Simulation summary

## ordered W$_{0.75}$Mo$_{0.25}$S$_2$ (P$\bar{6}$m2, #187), -0.5% axial strain in the [1$\bar{1}$00] direction
CHGNet 0.3.0+D3(BJ) (machine-learned potential) results
mean atomic volume: 17.7 Å3/atom